DFT results

Within r²SCAN, N,F-codoped polar orthorhombic Hf$_{0.5}$Zr$_{0.5}$O$_{2}$ (Pca2_1) with N on 3.12% and F on 3.12% of the anion sites (stress-free, one Hf$_{16}$Zr$_{16}$O$_{60}$N$_{2}$F$_{2}$ SQS, homogeneous ferroelectric reversal, oxygen shifting across the cation planes via the Pbcm phase) (remark: not checked against measurements) is found to have an energy barrier for polarization reversal of 161.4 meV per formula unit, a total energy change on polarization reversal with the dopant configuration frozen of 11.2 meV per formula unit and a P$_{sp}$ (half the switching charge along c) of 67.4 μC cm⁻².
A Rh dopant on a Ge site in rutile germanium dioxide in P4$_{2}$/mnm was studied in DD-RSH-CAM, where its d$_{min}$(Rh–O), q = +1 equals 1.90 Å, its Δr(Rh) from the lattice site, q = +1 equals 0.00 Å, its d$_{min}$(Rh–O), q = 0 equals 1.93 Å, its Δr(Rh) from the lattice site, q = 0 equals 0.00 Å, its d$_{min}$(Rh–O), q = -1 equals 1.98 Å and its Δr(Rh) from the lattice site, q = -1 equals 0.00 Å.
Ta segregated at the Σ9 (114)[1$\bar{1}$0] symmetric tilt grain boundary in fcc Rh (area per solute atom of 1.23 nm²) was studied in GGA-PBEsol (remark: the same calculation in r2SCAN missed its lab check), where its segregation energy at the most stable site, relative to a substitutional site in bulk Rh (negative = favorable segregation) equals -0.48 eV.
polar orthorhombic (Pca21) ZrO2 with Ba on 3.12% of the cation sites and Nb on 6.25% of the cation sites (stress-free, one quasi-random Zr29Nb2BaO64 cell, uniform polarization reversal with the polar and spacer layers swapping roles) was studied in r2SCAN+rVV10, where its mean anion displacement between the two polarization states, relative to the cations equals 0.579 Å and its anion effective charge Z$_{eff}$ averaged over its displacement equals -1.97 e.
The recoil ejection of HfF(OH) from the surface of amorphous HfO2 with 6.7 OH per nm², then modified (added HF: 1.7 per nm²) (kick along the outward normal to the group HfF(OH) as a whole, which has 4 Hf-O bonds to the surface and whose Hf lies 2.06 Å below the highest atom, 1.19 nm² cell at 0 K, one trajectory after a recoil of 10.69 eV) was studied in r2SCAN molecular dynamics (remark: may be off, as the trajectory didn't conserve energy well; a learned potential made the glass), where its HfF(OH)$_{3}$ desorption angle, measured from the normal as it comes clear equals 2 degrees, its E$_{trans}$,∥(HfF(OH)$_{3}$) on clearing the surface equals 0.00 eV, its kinetic part of the HfF(OH)$_{3}$ rovibrational energy at escape equals 1.26 eV, its E$_{k}$(slab) when the HfF(OH)$_{3}$ gets clear of the surface equals 2.09 eV and its largest slab-atom displacement at the moment the ejected HfF(OH)$_{3}$ comes clear equals 2.08 Å.
The O-O pair (interstitial O) in W in Im-3m (108-site supercell) was studied in r²SCAN, where its O–O distance in the lowest-energy configuration found equals 2.26 Å.
Within detailed balance with unit sticking on RPBE//rev-vdW-DF2, AlH(CH$_{3}$)Cl adsorbate on Al/Cu-terminated η2-CuAl(001) slab (axes b < c < a) (remark: the same calculation in rev-vdW-DF2 missed its lab check on binding energies) is found to have a log₁₀ of the desorption rate coefficient in s⁻¹ at 200 °C of 3.9, a log₁₀ of the desorption rate coefficient in s⁻¹ at 300 °C of 6.2 and a log₁₀ of the desorption rate coefficient in s⁻¹ at 400 °C of 7.8.
Within harmonic transition-state theory on r2SCAN+rVV10//rev-vdW-DF2, the reaction Mo((CH3)3CN)2(N(CH3)2)2* → Mo((CH3)3CN)2(N(CH3)2)* + N(CH3)2* on Si-terminated tetragonal MoSi2(112) precovered with 19.4 Mo per nm² (1.65 nm² cell) (remark: the same calculation in rev-vdW-DF2 missed its lab check on clean surfaces' barriers; no saddle, as the path falls straight to the products; may be too fast, as any rise to the separated fragments isn't counted) is found to have a log10 of the reaction probability per gas-surface collision at 300 °C of 0.0.